Computed values

At the r²SCAN+U level, monoclinic Rb3UI2Br6 (No. 12) shows an effective electron mass at 5° to the [10−1] direction of 14 m₀. At the r²SCAN+rVV10 level, olivine-type CaYbInS4 shows a m_e* along b of 4.2 m₀. According to r²SCAN, CaSn(OH)2Br2 (P3m1) has an electron effective mass in the ab plane of 0.47 m₀ and an electron effective mass m_e* along the c direction of 0.54 m₀. According to r²SCAN, orthorhombic KCuPu2S4 (No. 63) has an electron mass parallel to the a-axis of 1.2 m₀, an electron effective mass m_e* along the c direction of 11 m₀ and a m_e* along b of 13 m₀. At the r²SCAN+rVV10 level, rhombohedral KMg2Cd2As3 (No. 166) shows an electron effective mass in the ab plane of 0.067 m₀ and an electron effective mass m_e* along the c direction of 0.18 m₀. At the r²SCAN level, ilmenite-type MgSnO3 (R-3) shows an electron effective mass in the ab plane of 0.32 m₀ and an electron effective mass m_e* along the c direction of 0.34 m₀. At the r²SCAN level, BaCmSi4N7 (P63mc) shows an electron effective mass in the ab plane of 0.45 m₀ and an electron effective mass m_e* along the c direction of 0.66 m₀. According to r²SCAN, trigonal La3NpP2N8 (No. 164) has an electron effective mass in the ab plane of 2.5 m₀. According to r²SCAN+rVV10, monoclinic ZrBr4 (No. 15) has an effective electron mass at 6° to the c direction of 1.5 m₀, a m_e* along b of 3.2 m₀ and a CB effective mass m_e* at 6° from the a* direction of 3.6 m₀. According to r²SCAN, KNa3Cu2P2 (Pm) has a m_e* along b of 0.14 m₀, a m_e* at 5° from the ab-plane normal of 0.46 m₀ and an electron effective mass along a direction 5° from [100] of 1.0 m₀. According to r²SCAN+rVV10, trigonal Nb3SeBr3Cl4 (No. 156) has an electron effective mass in the ab plane of 5.9 m₀ and an electron effective mass m_e* along the c direction of 1.7 m₀. At the r²SCAN+rVV10 level, Cs2Ag2HfTe4 (C222) shows an electron mass parallel to the a-axis of 0.43 m₀, an electron effective mass m_e* along the c direction of 0.58 m₀ and a m_e* along b of 0.72 m₀. According to r²SCAN, trigonal ZnIrTeO6 (No. 163) has an electron effective mass in the ab plane of 2.8 m₀. According to r²SCAN, hexagonal NaLa3SiS7 (No. 173) has an electron effective mass in the ab plane of 2.1 m₀ and an electron effective mass m_e* along the c direction of 0.67 m₀. According to r²SCAN+rVV10, C10H6F2N4 (P-1) has an effective electron mass at 9° to the [11−1] direction of 2.7 m₀, an electron effective mass along a direction 27° from [100] of 16 m₀ and an effective electron mass at 16° to the [1−10] direction of 22 m₀. According to r²SCAN+rVV10, monoclinic ZnSb (No. 14) has an electron effective mass along a direction 9° from [100] of 0.079 m₀, a m_e* along b of 0.097 m₀ and a m_e* at 9° from the ab-plane normal of 0.18 m₀. When ZnSb (Pbca) is measured, the electron mass is 0.15 m_e (300 K). At the r²SCAN+rVV10 level, Na3TbAc2S6 (C2/m) shows a m_e* along b of 0.46 m₀, an effective electron mass at 4° to the c direction of 0.54 m₀ and a CB effective mass m_e* at 4° from the a* direction of 0.92 m₀. According to r²SCAN+rVV10, monoclinic Sb2TeS2 (No. 12) has a m_e* along b of 0.41 m₀, a CB effective mass m_e* at 22° from the a* direction of 0.59 m₀ and an effective electron mass at 20° to the [10−1] direction of 1.3 m₀. At the r²SCAN level, monoclinic Na3DyY2S6 (No. 12) shows an electron mass parallel to the a-axis of 0.51 m₀, a m_e* along b of 0.51 m₀ and an out-of-plane (⊥ ab) electron effective mass m* of 0.73 m₀. According to r²SCAN+rVV10, NaLiCeSe3 (P21/m) has a m_e* along b of 33 m₀. According to r²SCAN+U, CrNbO4 (I41md) has an electron effective mass in the ab plane of 2.8 m₀ and an electron effective mass m_e* along the c direction of 2.5 m₀. At the r²SCAN level, orthorhombic CsPu3F9 (No. 38) shows a m_e* along b of 6.2 m₀ and an electron mass parallel to the a-axis of 18 m₀. According to r²SCAN+rVV10, monoclinic Rb2USnSe4 (No. 10) has a m_e* along b of 3.1 m₀ and an electron effective mass m_e* along the c direction of 16 m₀. At the r²SCAN level, trigonal Tl2Rh2SnS6 (No. 162) shows an electron effective mass in the ab plane of 0.39 m₀ and an electron effective mass m_e* along the c direction of 0.31 m₀.